Computed values

1. Cs4Bi2AsCl3 [Cm]: SCAN (remark: doubtful: it includes the strain energy of another functional's geometry) ΔH_mix relative to Cs4As3Cl3 (Cm) and Cs4Bi3Cl3 (Cm) 16.71 meV per atom